Simulation summary

Within r2SCAN+rVV10, Cs$_{6}$Pb$_{5}$GaBr$_{18}$(10$\bar{2}$) [P$\bar{1}$] (remark: perhaps lowered by a distortion) is found to have a surface energy σ of 0.25 J m-2. Within r²SCAN, the (150) surface of Zr3AlGe2Si3 [Cmcm] is found to have a surface energy σ of 1.79 J m-2. Ga$_{11}$AlO$_{18}$(010) [Cm] was studied in r2SCAN+rVV10, where its surface energy σ equals 2.01 J m-2. Cd$_{4}$ZnBe$_{3}$S$_{8}$(120) [P1] was studied in r2SCAN+rVV10, where its surface energy σ equals 0.62 J m-2.